Simulation summary

## α-cristobalite SiO2(101) with 2.4 OSiMe3 and 2.4 OH per nm², C atom (in C5H5F3O2; bonded to 3 F and C) of reacted trifluoroacetylacetone (enol) (turned into C6H8F3O2 (with CH3 from the slab, on Si)), coverage 0.61 per nm²
r²SCAN+rVV10 results
remark: one of several forms of this termination; other products may be lower
shortest bond length C-F: 1.34 Å
longest bond length C-F: 1.35 Å
bond length C-C: 1.54 Å
height above the adsorbate-free surface's top heavy atom: 0.5 Å

## Co [#194], under uniaxial tension along [0001], all other stress components relaxed
PBEsol results
remark: past the first instability in PBEsol
strain energy (at 27.5% tensile strain): 514.7 meV/atom
strain energy (at 30% tensile strain): 576.2 meV/atom
strain energy (at 32.5% tensile strain): 637.0 meV/atom
strain energy (at 35% tensile strain): 696.8 meV/atom

## WSi₂ [#139], W on Si's site paired with one Si vacancy
RPBE results
remark: the same calculation in r2SCAN missed its lab check on diffusion in compounds; uses lower magnetic states in which it wasn't relaxed; may not be converged with the cell's size
activation energy of diffusion, formation plus migration (in the basal plane, stoichiometric crystal at 300 °C): 5.92 eV

## a free-standing (100) film of 8 cation layers cut from tetragonal (P42/nmc) HfO2, indexed on a 3.6 × 3.6 × 5.2 Å cell, with 1 × (O replaced by NH) on each face per 37 Å² cell
PBEsol on r²SCAN+rVV10 geometries results
remark: not checked against measurements; it may have no barrier to the lower form; only metastable
surface energy (mean of both faces, relative to the crystal and free NH3 and H2O at 0 K): 1.92 J/m2

## wurtzite GaN [P63mc], Li on Ga's site next to Sc on Ga's site, net spin 1 μB at charge -1 and 0 μB at charge -2
HSE06 results
mass-weighted displacement ΔQ between the charge states (-1/-2): 1.78 amu^½ Å
largest displacement of an atom between the charge states (-1/-2): 0.19 Å

## Zn on Hf's site near the interface of amorphous HfO2 on amorphous In3GaZn2O8, 2.5 Å into the amorphous HfO2 from interface 2, at a site bonded to 7 O
HSE06 results
remark: one site in one model; includes a wider rearrangement of the stack; involves a charge at which the stack's own anions bond to each other; this method missed its lab check
effective correlation energy U (charge -1): -1.11 eV

## 4H-SiC, Cl atom occupying a C lattice site complexed with a Be atom occupying a Si lattice site (Cl_C–Be_Si), on the hexagonal site of C and the quasi-cubic site of Si, magnetic moment 0 μB at charge +1 and 1 μB at charge 0, metastable configuration at charge +1
DD-r²SCAN results
remark: such values missed their lab check
relaxation energy (charge +1, from the geometry of charge 0): 0.78 eV
Huang Rhys factor (charge +1, from the geometry of charge 0): 14
effective phonon energy (charge +1, along the +1/0 configuration coordinate): 52 meV
relaxation energy (charge 0, from the geometry of charge +1): 0.56 eV
Huang Rhys factor (charge 0, from the geometry of charge +1): 10
effective phonon energy (charge 0, along the +1/0 configuration coordinate): 49 meV

## CH(ads) → C(ads) + H(ads) over Al-terminated Ni₂Al₃ (101̄1)
rev-vdW-DF2 results
remark: not checked against measurements
reaction energy (each species adsorbed separately): 0.57 eV

## ordered In₀.₂₅Al₀.₇₅As [#215], vanadium atom occupying an Al lattice site, ordered alloy
r2SCAN results
distance from the V atom to its nearest neighbour, As (charge +1): 2.44 Å
displacement of the V atom from the lattice site (charge +1): 0.01 Å
distance from the V atom to its nearest neighbour, As (charge 0): 2.49 Å
displacement of the V atom from the lattice site (charge 0): 0.01 Å
distance from the V atom to its nearest neighbour, As (charge -1): 2.52 Å
displacement of the V atom from the lattice site (charge -1): 0.10 Å

## beta-Ga₂O₃ [#12], Ga vacancy complexed with a Mg atom occupying a Ga lattice site (V_Ga–Mg_Ga), 4-fold O-coordinated Ga site (mean distance 1.84 Å) and 6-fold O-coordinated Ga site (mean distance 2.00 Å), total magnetic moment 2 μB for q = -2 and 1 μB for q = -3, metastable configuration for q = -3
HISS results
remark: the pair isn't bound at some charges; its two charges lie on unlike sites; such values missed their lab check
relaxation energy (charge -2, from the geometry of charge -3): 1.40 eV
Huang Rhys factor (charge -2, from the geometry of charge -3): 33
effective phonon energy (charge -2, along the -2/-3 configuration coordinate): 38 meV
relaxation energy (charge -3, from the geometry of charge -2): 1.43 eV
Huang Rhys factor (charge -3, from the geometry of charge -2): 31
effective phonon energy (charge -3, along the -2/-3 configuration coordinate): 41 meV

## gaseous Pb(OH)3, name: trihydroxolead
G0W0@ωB97X-D3(BJ)//ωB97X-D3(BJ) results
remark: not checked against measurements
binding energy of occupied level 1 (counted from the highest, with levels of like energy grouped): 9.6 eV
binding energy of occupied level 2 (counted from the highest, with levels of like energy grouped): 11.1 eV
binding energy of occupied level 3 (counted from the highest, with levels of like energy grouped): 11.5 eV
binding energy of occupied level 4 (counted from the highest, with levels of like energy grouped): 11.8 eV
binding energy of occupied level 5 (counted from the highest, with levels of like energy grouped): 12.2 eV
binding energy of occupied level 6 (counted from the highest, with levels of like energy grouped): 12.4 eV

## gaseous CoH(iPr-amd), name: (N,N'-diisopropylacetamidinato)hydridocobalt
ωB97M-V//ωB97X-D3(BJ) results
Co 3d share of the extra electron's orbital in the relaxed anion: 69 %
Co 4s share of the extra electron's orbital in the relaxed anion: 25 %
root-mean-square radius of the extra electron's orbital in the relaxed anion: 1.4 Å

## gas-phase ligand exchange Ir(Me-amd)(CO)2 + SiH2Cl2 → IrCl(CO)2 + SiH2ClN(C(CH3)(NCH3))(CH3), Me-amd: N,N'-dimethylacetamidinate
ωB97X-D3(BJ) results
Ir-N distance (reacting bond in the first reactant): 2.08 Å
Ir-N Mayer bond order (reacting bond in the first reactant): 1.02
Hirshfeld charge on the Ir in the first reactant: 0.06 e
Si-Cl distance (reacting bond in the second reactant): 2.04 Å
Si-Cl Mayer bond order (reacting bond in the second reactant): 1.18
Hirshfeld charge on the Si in the second reactant: 0.35 e

## hydroxylated anatase TiO2(001), with 4.7 terminal OH per nm², N atom (in H3N2; bonded to H and N, and to Ti of the surface; accepting an H bond from O) of the adsorbed product of the step OH* + N2H4 → NHNH2* + H2O, coverage 0.78 per nm²
r²SCAN on r²SCAN+rVV10 geometries results
remark: the real surface's full reconstruction is left out; the product may have lower forms
Bader charge of N (ground state): -0.82 e
Bader charge of N (with the core hole, counting its charge): -0.87 e
adsorbate's gain of Bader electrons with the core hole (which overstates the charge transfer): 0.44

## amorphous gallium-zinc oxide (5:1 Ga:Zn), Zn atom (bonded to 4 O; 3.81 Å from the defect) at an O vacancy (charge +2; the missing O was bonded to 3 Ga; nearest metals Ga at 2.0 Å, Ga at 2.2 Å, Ga at 2.2 Å, Ga at 3.1 Å and Ga at 3.6 Å)
LAK on r²SCAN geometries results
remark: such values missed their lab check; a learned potential made the glass
quadrupole coupling C_Q of ⁶⁷Zn: 47.3 MHz

## (110)-oriented SrF₂ surface [#225], fluorite structure, 16.4 Å thick slab, relaxed (1×1) surface cell, cleaved between atomic planes 2.05 Å apart, Sr/F-terminated on both sides, Sr atom 1.96 Å below the topmost atom
r2SCAN results
outward displacement from the bulk site: 0.08 Å
lateral displacement from the bulk site: 0.00 Å
Bader charge: 1.72 e
shortest Sr-F distance: 2.484 Å